{"compound": "NbCuZn", "space_group": "Cmcm, #63", "method": "r2SCAN", "formation energy from the elements [eV atom⁻¹]": 0.0}
{"compound": "NaK₃ZrSe₄", "space_group": "P-43m, #215", "method": "PBEsol", "formation energy from the elements [eV atom⁻¹]": -1.0}
{"compound": "MoNiGa", "space_group": "I4mm, #107", "method": "r2SCAN+rVV10", "formation energy from the elements [eV atom⁻¹]": -0.2}
{"compound": "CoAgInSe3", "space_group": "Cm", "method": "r2SCAN", "remark": "not the ground state", "formation energy from the elements [eV atom⁻¹]": -0.4}
{"compound": "Cd2HgS2Te", "space_group": "P3m1", "method": "PET-OMAD-S (machine-learned potential)", "formation energy from the elements [eV atom⁻¹]": -0.4}
{"compound": "ordered PbSe₀.₆Te₀.₄", "space_group": "Immm, #71", "method": "SCAN+rVV10", "formation energy from the elements [eV atom⁻¹]": -0.5}
{"compound": "HfZr₃C", "space_group": "Pm-3m, #221", "method": "BEEF-vdW", "formation energy from the elements [eV atom⁻¹]": -0.3}
{"compound": "FeCo₄", "space_group": "I4/m, #87", "method": "r2SCAN", "formation energy from the elements [eV atom⁻¹]": 0.0}
{"compound": "SrPd₂Si₂", "space_group": "I4/mmm, #139", "method": "LDA", "formation energy from the elements [eV atom⁻¹]": -0.8}
{"compound": "Li2AlBS4", "space_group": "I-4", "method": "HSE06", "formation energy from the elements [eV atom⁻¹]": -1.1}
{"compound": "Ca₃Al₃Si₂NbO₁₄", "space_group": "P321, #150", "method": "PBEsol", "formation energy from the elements [eV atom⁻¹]": -3.1}
{"compound": "ordered Ti₀.₅Zr₀.₅MoSi", "space_group": "I4mm, #107", "method": "PBEsol", "formation energy from the elements [eV atom⁻¹]": -0.6}
{"compound": "Ba3MoS6", "space_group": "C2/m", "method": "r2SCAN", "formation energy from the elements [eV atom⁻¹]": -1.5}
{"compound": "PdAu2Sn4", "space_group": "R-3m", "method": "r2SCAN+rVV10", "formation energy from the elements [eV atom⁻¹]": -0.2}
{"compound": "SnGe₂C₂", "space_group": "Imm2, #44", "method": "HSE06", "formation energy from the elements [eV atom⁻¹]": 1.2}
{"compound": "Cu₂ZnSnSeTe₃", "space_group": "Cm, #8", "method": "r2SCAN+SOC", "remark": "doubtful: it includes the strain energy of another functional's geometry", "formation energy from the elements [eV atom⁻¹]": -0.3}
{"compound": "Sr₂Zn₃Ge", "space_group": "Pmm2, #25", "method": "r2SCAN", "formation energy from the elements [eV atom⁻¹]": -0.4}
{"compound": "CaAuC₂", "space_group": "Amm2, #38", "method": "HSE06", "formation energy from the elements [eV atom⁻¹]": 0.3}
{"compound": "CaZnGe", "space_group": "P4/nmm", "method": "r2SCAN", "formation energy from the elements [eV atom⁻¹]": -0.6}
{"compound": "MgHgZn2Te4", "space_group": "Cm", "method": "PBEsol", "formation energy from the elements [eV atom⁻¹]": -0.4}
{"compound": "ZrCuGa", "space_group": "F-43m, #216", "method": "rMS-RPBEl", "formation energy from the elements [eV atom⁻¹]": -0.4}
{"compound": "Rh8CuAu", "space_group": "P4/m", "method": "rMS-RPBEl", "formation energy from the elements [eV atom⁻¹]": 0.1}
{"compound": "ordered Ga₀.₂₅Al₀.₇₅P₀.₅As₀.₅", "space_group": "R3m, #160", "method": "SevenNet-0 (machine-learned potential)", "formation energy from the elements [eV atom⁻¹]": -0.5}
{"compound": "BaPt₃Si₂", "space_group": "P6/mmm, #191", "method": "OFR2", "formation energy from the elements [eV atom⁻¹]": -0.8}